Relaxed structures from a DFT study of the reaction O-TaCl4* + H2 → O-TaHCl3* + HCl (co-reactant's ligand exchange; following O-H* + TaCl5 → O-TaCl4* + HCl; the grafted Ta is bonded to one O and one OH of the surface) on α-cristobalite SiO2(101) with 4.9 single silanols per nm²

They can include metastable forms, forms that only their symmetry keeps from distorting, and reference structures, such as a clean host or a free molecule. Many lattices were held, and may come from another functional. Learned potentials proposed many of the starting structures, and made any amorphous part.

A slab (4 Cl, 17 H, 64 O, 32 Si and 1 Ta atoms), relaxed in r2SCAN+rVV10 with the first 40 atoms held:
118
Lattice="12.8567 0 0 -2.0524 12.6918 0 0 0 27.5" pbc="T T F"
H 7.08 2.814 6
H 3.353 5.987 6
H -0.375 9.16 6
H 8.755 12.333 6
H 1.73 0.184 6.474
H 10.859 3.357 6.474
H 7.132 6.53 6.474
H 3.405 9.703 6.474
O 5.86 1.102 7.332
O 2.133 4.275 7.332
O 11.262 7.448 7.332
O 7.535 10.621 7.332
Si 6.589 2.542 7.355
Si 2.862 5.715 7.355
Si -0.866 8.888 7.355
Si 8.264 12.061 7.355
Si 2.254 0.294 7.843
O 9.266 0.518 7.774
Si 11.383 3.467 7.843
O 5.539 3.691 7.774
Si 7.656 6.64 7.843
O 1.812 6.864 7.774
Si 3.929 9.813 7.843
O 10.942 10.037 7.774
O 0 2.816 7.898
O 9.129 5.989 7.898
O 5.402 9.162 7.898
O 1.675 12.335 7.898
Si 5.232 0.017 8.345
O 2.383 1.84 8.29
Si 1.505 3.19 8.345
O 11.512 5.013 8.29
Si 10.634 6.363 8.345
O 7.785 8.186 8.29
Si 6.907 9.536 8.345
O 4.058 11.358 8.29
O 7.806 2.577 8.414
O 4.078 5.75 8.414
O 0.351 8.923 8.414
O 9.48 12.096 8.414
Si 10.773 11.239 8.848
Si 9.105 1.719 8.851
O 10.409 2.673 8.865
Si 5.381 4.893 8.853
O 6.681 5.85 8.864
Si 1.651 8.063 8.852
O 2.95 9.024 8.868
O -0.77 12.183 8.869
O 5.251 0.627 9.844
O 1.537 3.812 9.832
O 10.68 7.013 9.819
O 6.935 10.185 9.82
O 8.897 1.144 10.342
O 1.464 7.477 10.348
O 10.51 10.673 10.337
O 5.21 4.319 10.353
O 9.279 5.293 11.209
O 5.495 8.498 11.211
Si 4.638 0.408 11.319
O 0.141 2.11 11.268
Si 0.905 3.54 11.29
Si 10.029 6.727 11.263
Si 6.28 9.916 11.266
O 1.757 11.695 11.311
O -0.132 4.732 11.632
O 8.983 7.903 11.615
O 5.26 11.11 11.631
O 3.64 1.621 11.679
Si 9.429 1.327 11.861
Si 5.725 4.534 11.876
Si 1.961 7.652 11.879
O -0.348 10.156 11.943
Si 11.031 10.818 11.857
O 10.9 0.681 12.014
O 7.197 3.913 12.098
O 3.443 7.067 12.1
O 5.845 6.101 12.249
O 9.577 2.887 12.258
O 2.051 9.229 12.265
Si 1.163 10.562 12.276
O -1.65 12.361 12.309
O 5.8 0.375 12.437
Si 12.428 1.061 12.37
O 2.076 3.587 12.401
Si 8.748 4.268 12.356
O 11.195 6.754 12.384
Si 4.986 7.463 12.357
O 7.451 9.909 12.38
O 8.392 0.565 12.83
Si 3.413 2.771 12.807
O 4.687 3.769 12.846
Si -0.356 5.875 12.76
O 0.929 6.858 12.836
Si 8.75 9.028 12.758
O 10.033 10.015 12.839
Si 5.093 12.228 12.8
O -0.282 1.761 13.829
O 8.965 4.97 13.812
O 5.164 8.161 13.816
O 1.215 11.169 13.819
H 9.867 4.923 14.164
O -0.723 5.184 14.188
H 6.063 8.183 14.175
O 8.393 8.315 14.176
O 3.102 2.148 14.264
H 8.734 7.424 14.323
H 4.756 10.612 14.328
O 4.958 11.551 14.258
H -0.293 4.345 14.396
H 0.308 1.337 14.465
H 3.786 1.713 14.785
Cl -0.467 9.114 15.58
Ta 0.98 10.925 15.611
Cl 2.719 9.462 16.047
Cl -0.889 12.285 16.003
Cl 2.295 12.647 16.492
H 0.437 10.297 17.894
H 0.886 10.884 18.05

A slab (4 Cl, 17 H, 64 O, 32 Si and 1 Ta atoms), relaxed in r2SCAN+rVV10 with the first 40 atoms held:
118
Lattice="12.8567 0 0 -2.0524 12.6918 0 0 0 27.5" pbc="T T F"
H 7.08 2.814 6
H 3.353 5.987 6
H -0.375 9.16 6
H 8.755 12.333 6
H 1.73 0.184 6.474
H 10.859 3.357 6.474
H 7.132 6.53 6.474
H 3.405 9.703 6.474
O 5.86 1.102 7.332
O 2.133 4.275 7.332
O 11.262 7.448 7.332
O 7.535 10.621 7.332
Si 6.589 2.542 7.355
Si 2.862 5.715 7.355
Si -0.866 8.888 7.355
Si 8.264 12.061 7.355
Si 2.254 0.294 7.843
O 9.266 0.518 7.774
Si 11.383 3.467 7.843
O 5.539 3.691 7.774
Si 7.656 6.64 7.843
O 1.812 6.864 7.774
Si 3.929 9.813 7.843
O 10.942 10.037 7.774
O 0 2.816 7.898
O 9.129 5.989 7.898
O 5.402 9.162 7.898
O 1.675 12.335 7.898
Si 5.232 0.017 8.345
O 2.383 1.84 8.29
Si 1.505 3.19 8.345
O 11.512 5.013 8.29
Si 10.634 6.363 8.345
O 7.785 8.186 8.29
Si 6.907 9.536 8.345
O 4.058 11.358 8.29
O 7.806 2.577 8.414
O 4.078 5.75 8.414
O 0.351 8.923 8.414
O 9.48 12.096 8.414
Si 9.105 1.718 8.849
Si 10.775 11.24 8.848
O 10.408 2.674 8.866
Si 5.381 4.894 8.851
O 6.681 5.852 8.865
Si 1.651 8.063 8.853
O 2.95 9.025 8.867
O -0.771 12.186 8.87
O 5.242 0.623 9.844
O 1.548 3.817 9.831
O 10.656 7.014 9.821
O 6.929 10.198 9.814
O 8.901 1.126 10.335
O 5.213 4.315 10.349
O 1.471 7.476 10.349
O 10.537 10.672 10.343
O 5.49 8.526 11.217
Si 4.634 0.43 11.324
O 0.124 2.14 11.256
Si 0.906 3.557 11.286
O 9.254 5.333 11.254
Si 10.024 6.755 11.28
Si 6.273 9.943 11.261
O 1.768 11.716 11.374
O -0.12 4.758 11.624
O 9.01 7.957 11.647
O 5.255 11.139 11.629
O 3.635 1.652 11.656
Si 9.44 1.329 11.848
Si 5.737 4.546 11.866
Si 1.975 7.66 11.879
Si 11.068 10.85 11.857
O 10.909 0.681 12.015
O -0.325 10.178 11.99
O 7.196 3.902 12.1
O 3.456 7.067 12.1
O 9.59 2.895 12.208
O 5.867 6.116 12.218
O 2.075 9.233 12.257
Si 1.193 10.57 12.344
O -1.619 12.399 12.283
O 5.818 0.448 12.422
Si 12.435 1.082 12.359
O 2.066 3.583 12.412
Si 8.745 4.263 12.37
O 11.21 6.77 12.378
Si 4.999 7.47 12.352
O 7.449 9.952 12.369
O 8.408 0.576 12.833
Si 3.425 2.794 12.792
O 4.683 3.808 12.843
Si -0.345 5.893 12.759
O 0.942 6.873 12.841
Si 8.757 9.099 12.767
Si 5.086 12.268 12.787
O 10.05 10.082 12.858
O -0.265 1.774 13.822
O 5.195 8.15 13.818
O 8.947 4.884 13.856
O 1.268 11.114 13.888
H 9.856 4.914 14.187
O -0.701 5.188 14.184
H 6.09 8.121 14.186
O 8.377 8.466 14.213
O 4.868 11.596 14.24
O 3.19 2.128 14.251
H 4.863 10.635 14.318
H -0.303 4.327 14.359
H 0.319 1.335 14.454
H 9.02 7.893 14.648
H 3.93 2.07 14.862
H 11.058 9.474 15.086
Cl 11.461 8.301 15.421
Ta 1.387 11.338 15.721
Cl -0.729 12.319 15.911
Cl 2.924 9.678 16.084
Cl 4.595 0.349 16.706
H 0.509 10.236 16.714

A slab (4 Cl, 17 H, 64 O, 32 Si and 1 Ta atoms), relaxed in r2SCAN+rVV10 with the first 40 atoms held:
118
Lattice="12.8567 0 0 -2.0524 12.6918 0 0 0 27.5" pbc="T T F"
H 7.08 2.814 6
H 3.353 5.987 6
H -0.375 9.16 6
H 8.755 12.333 6
H 1.73 0.184 6.474
H 10.859 3.357 6.474
H 7.132 6.53 6.474
H 3.405 9.703 6.474
O 5.86 1.102 7.332
O 2.133 4.275 7.332
O 11.262 7.448 7.332
O 7.535 10.621 7.332
Si 6.589 2.542 7.355
Si 2.862 5.715 7.355
Si -0.866 8.888 7.355
Si 8.264 12.061 7.355
Si 2.254 0.295 7.843
O 9.267 0.518 7.773
Si 11.383 3.467 7.843
O 5.539 3.691 7.773
Si 7.656 6.64 7.843
O 1.812 6.864 7.773
Si 3.929 9.813 7.843
O 10.941 10.037 7.773
O 0 2.816 7.898
O 9.129 5.989 7.898
O 5.402 9.162 7.898
O 1.675 12.335 7.898
Si 5.232 0.017 8.345
O 2.383 1.84 8.29
Si 1.505 3.19 8.345
O 11.512 5.013 8.29
Si 10.634 6.363 8.345
O 7.785 8.186 8.29
Si 6.907 9.536 8.345
O 4.058 11.358 8.29
O 7.806 2.577 8.414
O 4.078 5.75 8.414
O 0.351 8.923 8.414
O 9.481 12.096 8.414
Si 1.648 8.063 8.846
Si 9.104 1.716 8.862
O 10.407 2.671 8.866
Si 5.377 4.894 8.856
O 6.682 5.846 8.866
O 2.953 9.02 8.868
Si 10.786 11.239 8.855
O -0.774 12.201 8.862
O 5.22 0.671 9.823
O 1.516 3.854 9.808
O 10.624 6.994 9.832
O 6.982 10.177 9.819
O 1.427 7.461 10.326
O 8.903 1.142 10.366
O 5.167 4.35 10.366
O 10.658 10.662 10.36
O 0.017 2.218 11.215
Si 0.813 3.629 11.236
O 5.505 8.49 11.18
Si 6.3 9.901 11.245
Si 4.557 0.46 11.275
O 9.205 5.342 11.305
Si 9.972 6.773 11.292
O 1.688 11.753 11.276
O 5.249 11.101 11.527
O -0.195 4.846 11.557
O 8.958 7.988 11.628
O 3.583 1.682 11.653
Si 9.365 1.335 11.913
Si 5.637 4.562 11.904
Si 1.912 7.692 11.851
Si 11.085 10.925 11.904
O 7.098 3.931 12.134
O 3.389 7.076 12.064
O 10.849 0.76 12.16
O 2.047 9.275 12.153
O -1.661 12.503 12.225
O 9.436 2.894 12.313
O 5.763 6.124 12.307
Si 4.923 7.499 12.322
O -0.31 10.327 12.266
O 5.758 0.407 12.363
Si 12.395 1.173 12.368
O 1.976 3.663 12.353
Si 8.641 4.299 12.421
O 11.149 6.822 12.399
O 7.406 9.922 12.417
Si 1.26 10.657 12.388
Si -0.401 5.938 12.743
Si 5 12.205 12.672
O 8.332 0.478 12.847
Si 3.291 2.828 12.772
O 0.879 6.931 12.829
Si 8.776 9.118 12.789
O 9.997 10.174 12.821
O 4.573 3.808 12.864
O 5.142 8.326 13.716
O -0.216 1.87 13.82
O 1.739 11.262 13.838
O 8.791 4.957 13.896
H 5.036 10.409 14.037
O 4.6 11.286 14.025
O -0.721 5.189 14.147
H 0.693 1.832 14.159
O 2.849 2.187 14.194
H 9.687 5.083 14.237
H -0.404 4.284 14.263
O 8.697 8.47 14.263
H 8.147 7.692 14.393
H 4.52 8.15 14.439
H 3.521 1.724 14.72
Cl 2.593 8.869 15.328
Cl 5.325 0.836 15.491
Ta 2.747 11.233 15.454
Cl 1.012 11.474 16.876
Cl 4.445 10.849 16.999
H 9.411 9.505 20.041
H 9.326 10.141 20.415

A slab (4 Cl, 17 H, 64 O, 32 Si and 1 Ta atoms), relaxed in r2SCAN+rVV10 with the first 40 atoms held:
118
Lattice="12.8567 0 0 -2.0524 12.6918 0 0 0 27.5" pbc="T T F"
H 7.08 2.814 6
H 3.353 5.987 6
H -0.375 9.16 6
H 8.755 12.333 6
H 1.73 0.184 6.474
H 10.859 3.357 6.474
H 7.132 6.53 6.474
H 3.405 9.703 6.474
O 5.86 1.102 7.332
O 2.133 4.275 7.332
O 11.262 7.448 7.332
O 7.535 10.621 7.332
Si 6.589 2.542 7.355
Si 2.862 5.715 7.355
Si -0.866 8.888 7.355
Si 8.264 12.061 7.355
Si 2.254 0.295 7.843
O 9.267 0.518 7.773
Si 11.383 3.467 7.843
O 5.539 3.691 7.773
Si 7.656 6.64 7.843
O 1.812 6.864 7.773
Si 3.929 9.813 7.843
O 10.941 10.037 7.773
O 0 2.816 7.898
O 9.129 5.989 7.898
O 5.402 9.162 7.898
O 1.675 12.335 7.898
Si 5.232 0.017 8.345
O 2.383 1.84 8.29
Si 1.505 3.19 8.345
O 11.512 5.013 8.29
Si 10.634 6.363 8.345
O 7.785 8.186 8.29
Si 6.907 9.536 8.345
O 4.058 11.358 8.29
O 7.806 2.577 8.414
O 4.078 5.75 8.414
O 0.351 8.923 8.414
O 9.481 12.096 8.414
Si 1.648 8.063 8.846
Si 9.104 1.717 8.862
O 10.407 2.672 8.867
Si 5.377 4.894 8.857
O 6.682 5.846 8.866
O 2.953 9.02 8.868
Si 10.786 11.239 8.855
O -0.774 12.201 8.862
O 5.219 0.672 9.822
O 1.515 3.853 9.809
O 10.625 6.993 9.832
O 6.983 10.176 9.82
O 1.426 7.462 10.326
O 8.903 1.143 10.366
O 5.167 4.351 10.366
O 10.658 10.662 10.359
O 0.016 2.219 11.216
Si 0.812 3.63 11.236
O 5.506 8.488 11.181
Si 6.302 9.899 11.245
Si 4.557 0.458 11.274
O 9.206 5.341 11.305
Si 9.972 6.772 11.291
O 1.687 11.752 11.273
O 5.25 11.099 11.527
O -0.194 4.847 11.558
O 8.957 7.987 11.626
O 3.582 1.681 11.654
Si 9.364 1.335 11.914
Si 5.636 4.563 11.906
Si 1.911 7.693 11.851
Si 11.085 10.924 11.904
O 7.097 3.932 12.134
O 3.388 7.076 12.063
O 10.849 0.76 12.16
O 2.047 9.275 12.154
O -1.661 12.503 12.224
O 9.434 2.894 12.316
O 5.761 6.124 12.312
Si 4.921 7.499 12.322
O -0.31 10.327 12.266
O 5.759 0.404 12.36
Si 12.394 1.172 12.368
O 1.975 3.662 12.354
Si 8.641 4.299 12.422
O 11.149 6.823 12.399
O 7.407 9.92 12.418
Si 1.259 10.657 12.387
Si -0.401 5.939 12.744
Si 5 12.203 12.671
O 8.332 0.476 12.847
Si 3.29 2.827 12.772
O 0.879 6.932 12.83
Si 8.777 9.116 12.788
O 9.995 10.175 12.82
O 4.573 3.806 12.864
O 5.136 8.331 13.715
O -0.216 1.868 13.821
O 1.739 11.266 13.836
O 8.793 4.961 13.896
H 5.026 10.401 14.029
O 4.598 11.283 14.023
O -0.724 5.191 14.148
H 0.692 1.829 14.16
O 2.849 2.187 14.195
H 9.689 5.077 14.238
H -0.399 4.291 14.271
O 8.702 8.465 14.261
H 8.185 7.664 14.385
H 4.521 8.146 14.442
H 3.522 1.727 14.721
Cl 2.59 8.88 15.333
Cl 5.337 0.845 15.474
Ta 2.749 11.244 15.451
Cl 1.01 11.503 16.866
Cl 4.439 10.867 17.006
H 6.773 5.66 19.144
H 6.952 4.939 19.18

A slab (4 Cl, 17 H, 64 O, 32 Si and 1 Ta atoms), relaxed in r2SCAN+rVV10 with the first 40 atoms held:
118
Lattice="12.8567 0 0 -2.0524 12.6918 0 0 0 27.5" pbc="T T F"
H 7.08 2.814 6
H 3.353 5.987 6
H -0.375 9.16 6
H 8.755 12.333 6
H 1.73 0.184 6.474
H 10.859 3.357 6.474
H 7.132 6.53 6.474
H 3.405 9.703 6.474
O 5.86 1.102 7.332
O 2.133 4.275 7.332
O 11.262 7.448 7.332
O 7.535 10.621 7.332
Si 6.589 2.542 7.355
Si 2.862 5.715 7.355
Si -0.866 8.888 7.355
Si 8.264 12.061 7.355
Si 2.254 0.295 7.843
O 9.267 0.518 7.773
Si 11.383 3.467 7.843
O 5.539 3.691 7.773
Si 7.656 6.64 7.843
O 1.812 6.864 7.773
Si 3.929 9.813 7.843
O 10.941 10.037 7.773
O 0 2.816 7.898
O 9.129 5.989 7.898
O 5.402 9.162 7.898
O 1.675 12.335 7.898
Si 5.232 0.017 8.345
O 2.383 1.84 8.29
Si 1.505 3.19 8.345
O 11.512 5.013 8.29
Si 10.634 6.363 8.345
O 7.785 8.186 8.29
Si 6.907 9.536 8.345
O 4.058 11.358 8.29
O 7.806 2.577 8.414
O 4.078 5.75 8.414
O 0.351 8.923 8.414
O 9.481 12.096 8.414
Si 1.648 8.063 8.847
Si 9.104 1.717 8.861
O 10.407 2.672 8.867
Si 5.377 4.894 8.857
O 6.682 5.845 8.866
O 2.953 9.02 8.868
Si 10.786 11.239 8.855
O -0.774 12.201 8.862
O 5.217 0.674 9.822
O 1.515 3.857 9.806
O 10.624 6.992 9.833
O 6.984 10.176 9.819
O 1.427 7.46 10.327
O 8.905 1.143 10.366
O 5.166 4.35 10.367
O 10.658 10.663 10.36
O 0.023 2.215 11.212
Si 0.815 3.629 11.234
O 5.512 8.483 11.179
Si 6.303 9.896 11.245
Si 4.558 0.456 11.275
O 9.209 5.338 11.307
Si 9.974 6.77 11.294
O 1.691 11.747 11.272
O 5.25 11.094 11.526
O -0.197 4.841 11.559
O 8.959 7.985 11.63
O 3.581 1.674 11.663
Si 9.367 1.333 11.913
Si 5.638 4.559 11.906
Si 1.913 7.689 11.852
Si 11.087 10.923 11.905
O 7.099 3.927 12.128
O 3.391 7.074 12.062
O 10.853 0.761 12.157
O 2.049 9.27 12.158
O -1.659 12.501 12.229
O 9.437 2.891 12.316
O 1.981 3.666 12.347
O 5.763 6.12 12.314
Si 4.924 7.496 12.322
O -0.307 10.325 12.265
O 5.763 0.403 12.357
Si 12.399 1.172 12.367
Si 8.641 4.295 12.421
O 11.151 6.82 12.401
O 7.409 9.92 12.417
Si 1.262 10.654 12.387
Si -0.399 5.934 12.744
Si 5.003 12.201 12.669
O 8.336 0.472 12.845
Si 3.291 2.827 12.774
O 0.882 6.926 12.83
Si 8.779 9.116 12.79
O 10.001 10.17 12.822
O 4.578 3.8 12.867
O 5.141 8.328 13.714
O -0.213 1.873 13.818
O 1.739 11.264 13.836
O 8.786 4.953 13.897
H 5.027 10.398 14.026
O 4.602 11.281 14.022
O -0.717 5.184 14.149
H 0.697 1.839 14.155
O 2.833 2.199 14.197
H 9.679 5.083 14.241
H -0.407 4.277 14.258
O 8.699 8.47 14.264
H 8.138 7.701 14.399
H 4.518 8.153 14.437
H 3.494 1.757 14.752
Cl 2.599 8.879 15.333
Ta 2.753 11.245 15.449
Cl 5.337 0.846 15.465
Cl 1.017 11.496 16.868
Cl 4.444 10.869 17.004
H 2.439 2.413 17.152
H 3.041 2.057 17.407

A slab (4 Cl, 17 H, 64 O, 32 Si and 1 Ta atoms), relaxed in r2SCAN+rVV10 with the first 40 atoms held:
118
Lattice="12.8567 0 0 -2.0524 12.6918 0 0 0 27.5" pbc="T T F"
H 7.08 2.814 6
H 3.353 5.987 6
H -0.375 9.16 6
H 8.755 12.333 6
H 1.73 0.184 6.474
H 10.859 3.357 6.474
H 7.132 6.53 6.474
H 3.405 9.703 6.474
O 5.86 1.102 7.332
O 2.133 4.275 7.332
O 11.262 7.448 7.332
O 7.535 10.621 7.332
Si 6.589 2.542 7.355
Si 2.862 5.715 7.355
Si -0.866 8.888 7.355
Si 8.264 12.061 7.355
Si 2.254 0.294 7.843
O 9.266 0.518 7.774
Si 11.383 3.467 7.843
O 5.539 3.691 7.774
Si 7.656 6.64 7.843
O 1.812 6.864 7.774
Si 3.929 9.813 7.843
O 10.942 10.037 7.774
O 0 2.816 7.898
O 9.129 5.989 7.898
O 5.402 9.162 7.898
O 1.675 12.335 7.898
Si 5.232 0.017 8.345
O 2.383 1.84 8.29
Si 1.505 3.19 8.345
O 11.512 5.013 8.29
Si 10.634 6.363 8.345
O 7.785 8.186 8.29
Si 6.907 9.536 8.345
O 4.058 11.358 8.29
O 7.806 2.577 8.414
O 4.078 5.75 8.414
O 0.351 8.923 8.414
O 9.48 12.096 8.414
Si 1.653 8.063 8.849
Si 9.106 1.718 8.857
O 10.408 2.674 8.867
Si 5.376 4.89 8.851
O 6.679 5.846 8.867
O 2.951 9.026 8.867
Si 10.787 11.238 8.856
O -0.774 12.202 8.863
O 5.226 0.684 9.818
O 1.505 3.866 9.804
O 10.614 7.005 9.828
O 6.94 10.188 9.818
O 5.162 4.284 10.333
O 1.478 7.456 10.334
O 8.919 1.14 10.36
O 10.666 10.656 10.361
O 0.018 2.263 11.249
Si 0.812 3.676 11.242
Si 4.547 0.504 11.264
O 9.18 5.406 11.339
Si 9.963 6.826 11.296
O 5.477 8.553 11.253
Si 6.273 9.959 11.262
O 1.68 11.796 11.278
O 5.234 11.176 11.544
O 3.568 1.728 11.623
O -0.186 4.9 11.562
O 8.965 8.059 11.618
Si 9.399 1.378 11.894
Si 5.66 4.534 11.855
Si 1.952 7.716 11.861
Si -1.756 10.939 11.902
O 7.115 3.886 12.089
O 5.813 6.109 12.149
O 3.421 7.112 12.147
O 2.073 9.309 12.118
O 10.866 0.775 12.167
O 9.493 2.943 12.25
O -1.642 12.522 12.188
O 1.988 3.724 12.347
O -0.292 10.348 12.275
O 5.734 0.466 12.371
Si 12.413 1.187 12.378
Si 8.64 4.311 12.412
O 11.151 6.88 12.391
Si 4.982 7.471 12.358
O 7.417 10.021 12.397
Si 1.277 10.678 12.372
Si -0.397 6.001 12.742
Si 5.005 12.306 12.665
O 8.342 0.566 12.844
Si 3.294 2.869 12.753
O 0.891 6.983 12.83
Si 8.762 9.184 12.78
O 10.021 10.197 12.839
O 4.594 3.827 12.851
O 5.361 8.068 13.82
O 1.786 11.269 13.829
O -0.193 1.829 13.85
O 8.732 4.895 13.916
O 4.64 11.492 14.092
H 0.726 1.828 14.163
O 2.846 2.217 14.167
O -0.731 5.276 14.154
H 9.6 5.131 14.264
O 8.608 8.538 14.25
H -0.312 4.432 14.355
H 7.776 8.088 14.438
H 4.647 8.203 14.461
H 5.391 11.177 14.619
H 3.507 1.756 14.708
H -1.224 8.692 14.895
H -0.514 8.545 15.073
Cl 2.717 8.855 15.251
Ta 2.758 11.216 15.449
Cl 5.148 0.845 15.679
Cl 4.551 10.861 16.934
Cl 1.036 11.247 16.904

A slab (4 Cl, 15 H, 64 O, 32 Si and 1 Ta atoms), relaxed in r2SCAN+rVV10 with the first 40 atoms held:
116
Lattice="12.8567 0 0 -2.0524 12.6918 0 0 0 27.5" pbc="T T F"
H 7.08 2.814 6
H 3.353 5.987 6
H -0.375 9.16 6
H 8.755 12.333 6
H 1.73 0.184 6.474
H 10.859 3.357 6.474
H 7.132 6.53 6.474
H 3.405 9.703 6.474
O 5.86 1.102 7.332
O 2.133 4.275 7.332
O 11.262 7.448 7.332
O 7.535 10.621 7.332
Si 6.589 2.542 7.355
Si 2.862 5.715 7.355
Si -0.866 8.888 7.355
Si 8.264 12.061 7.355
Si 2.254 0.294 7.843
O 9.266 0.518 7.774
Si 11.383 3.467 7.843
O 5.539 3.691 7.774
Si 7.656 6.64 7.843
O 1.812 6.864 7.774
Si 3.929 9.813 7.843
O 10.942 10.037 7.774
O 0 2.816 7.898
O 9.129 5.989 7.898
O 5.402 9.162 7.898
O 1.675 12.335 7.898
Si 5.232 0.017 8.345
O 2.383 1.84 8.29
Si 1.505 3.19 8.345
O 11.512 5.013 8.29
Si 10.634 6.363 8.345
O 7.785 8.186 8.29
Si 6.907 9.536 8.345
O 4.058 11.358 8.29
O 7.806 2.577 8.414
O 4.078 5.75 8.414
O 0.351 8.923 8.414
O 9.48 12.096 8.414
Si 10.775 11.239 8.848
Si 9.108 1.719 8.855
O 10.409 2.677 8.865
Si 5.379 4.893 8.856
O 6.681 5.848 8.865
Si 1.651 8.064 8.852
O 2.951 9.023 8.868
O -0.771 12.185 8.87
O 5.242 0.629 9.845
O 1.523 3.837 9.819
O 10.667 7.011 9.821
O 6.942 10.18 9.82
O 1.459 7.483 10.349
O 10.521 10.671 10.338
O 8.935 1.143 10.353
O 5.196 4.327 10.36
O 0.14 2.116 11.243
O 9.239 5.316 11.221
O 5.484 8.504 11.214
Si 4.627 0.408 11.321
Si 0.875 3.561 11.265
Si 10.005 6.742 11.263
Si 6.27 9.922 11.259
O 1.758 11.69 11.316
O -0.176 4.738 11.615
O 8.971 7.932 11.608
O 5.253 11.126 11.595
O 3.62 1.617 11.682
Si 9.426 1.344 11.886
Si 5.694 4.537 11.89
Si 1.943 7.655 11.884
Si 11.034 10.834 11.861
O -0.348 10.176 11.976
O 10.904 0.735 12.119
O 7.165 3.919 12.119
O 3.427 7.076 12.112
O 9.543 2.909 12.267
O 5.815 6.103 12.27
O 2.036 9.225 12.286
Si 1.168 10.574 12.309
O -1.647 12.382 12.292
O 5.794 0.39 12.434
Si 12.452 1.091 12.386
O 2.052 3.623 12.367
Si 8.713 4.288 12.369
O 11.171 6.767 12.385
Si 4.969 7.474 12.363
O 7.429 9.928 12.386
O 8.38 0.56 12.83
Si 3.367 2.782 12.787
Si -0.385 5.877 12.752
O 0.91 6.846 12.827
Si 8.738 9.054 12.756
O 10.017 10.045 12.836
Si 5.078 12.225 12.782
O 4.651 3.763 12.854
O -0.183 1.782 13.844
O 8.932 4.989 13.824
O 5.163 8.189 13.817
O 1.27 11.201 13.834
H 0.717 1.747 14.202
O 2.95 2.165 14.226
H 9.834 4.939 14.177
O -0.753 5.179 14.176
H 6.059 8.156 14.182
O 8.378 8.34 14.172
H 4.948 10.527 14.233
O 4.902 11.49 14.209
H 8.753 7.468 14.341
H -0.354 4.324 14.372
H 3.572 1.65 14.763
Cl -0.405 9.185 15.317
Ta 0.993 11.01 15.646
Cl 4.45 0.14 16.154
Cl -0.777 12.2 16.467
Cl 2.439 9.671 16.791

A slab (3 Cl, 16 H, 64 O, 32 Si and 1 Ta atoms), relaxed in r2SCAN+rVV10 with the first 40 atoms held:
116
Lattice="12.8567 0 0 -2.0524 12.6918 0 0 0 27.5" pbc="T T F"
H 7.08 2.814 6
H 3.353 5.987 6
H -0.375 9.16 6
H 8.755 12.333 6
H 1.73 0.184 6.474
H 10.859 3.357 6.474
H 7.132 6.53 6.474
H 3.405 9.703 6.474
O 5.86 1.102 7.332
O 2.133 4.275 7.332
O 11.262 7.448 7.332
O 7.535 10.621 7.332
Si 6.589 2.542 7.355
Si 2.862 5.715 7.355
Si -0.866 8.888 7.355
Si 8.264 12.061 7.355
Si 2.254 0.295 7.843
O 9.267 0.518 7.773
Si 11.383 3.467 7.843
O 5.539 3.691 7.773
Si 7.656 6.64 7.843
O 1.812 6.864 7.773
Si 3.929 9.813 7.843
O 10.941 10.037 7.773
O 0 2.816 7.898
O 9.129 5.989 7.898
O 5.402 9.162 7.898
O 1.675 12.335 7.898
Si 5.232 0.017 8.345
O 2.383 1.84 8.29
Si 1.505 3.19 8.345
O 11.512 5.013 8.29
Si 10.634 6.363 8.345
O 7.785 8.186 8.29
Si 6.907 9.536 8.345
O 4.058 11.358 8.29
O 7.806 2.577 8.414
O 4.078 5.75 8.414
O 0.351 8.923 8.414
O 9.481 12.096 8.414
Si 1.652 8.064 8.85
Si 9.105 1.718 8.86
O 10.407 2.673 8.866
Si 5.379 4.894 8.855
O 6.681 5.849 8.864
O 2.951 9.024 8.866
Si 10.782 11.238 8.856
O -0.774 12.196 8.864
O 5.215 0.667 9.825
O 1.508 3.842 9.816
O 10.648 7.005 9.824
O 6.949 10.196 9.812
O 1.466 7.458 10.336
O 8.908 1.15 10.365
O 5.189 4.341 10.362
O 10.613 10.659 10.358
O 0.022 2.212 11.249
O 5.435 8.544 11.176
Si 6.243 9.946 11.231
Si 4.535 0.477 11.274
Si 0.813 3.627 11.251
O 9.186 5.355 11.256
Si 9.965 6.778 11.263
O 1.644 11.782 11.277
O 5.221 11.161 11.533
O 3.572 1.72 11.626
O -0.197 4.85 11.563
O 8.945 7.993 11.577
Si 9.361 1.36 11.911
Si 5.646 4.585 11.9
Si 1.918 7.722 11.869
Si 11.043 10.897 11.905
O 10.836 0.772 12.179
O 7.108 3.967 12.174
O 3.394 7.142 12.162
O 2.02 9.306 12.152
O -0.35 10.296 12.228
O -1.702 12.47 12.243
O 9.453 2.925 12.292
O 5.777 6.156 12.256
O 5.724 0.443 12.375
Si 12.386 1.16 12.392
O 1.971 3.676 12.375
Si 8.66 4.326 12.403
O 11.12 6.823 12.397
Si 4.943 7.532 12.354
O 7.378 9.965 12.382
Si 1.209 10.676 12.381
Si -0.412 5.956 12.733
Si 8.707 9.106 12.735
Si 4.979 12.259 12.693
O 8.308 0.541 12.847
Si 3.301 2.847 12.769
O 0.859 6.956 12.823
O 9.965 10.118 12.83
O 4.574 3.842 12.855
O 5.214 8.289 13.777
O 1.619 11.287 13.836
O -0.214 1.835 13.851
O 8.907 5.02 13.857
H 4.934 10.451 14.048
O -0.757 5.221 14.144
O 8.349 8.373 14.143
O 4.622 11.376 14.063
H 0.694 1.791 14.186
O 2.9 2.187 14.193
H 9.812 4.966 14.198
H 6.103 8.192 14.151
H -0.333 4.377 14.335
H 8.733 7.505 14.314
H 3.589 1.737 14.71
H 3.109 9.663 14.757
Ta 2.672 11.207 15.427
Cl 5.34 0.791 15.581
Cl 0.861 10.844 16.733
Cl 4.184 10.484 17.025
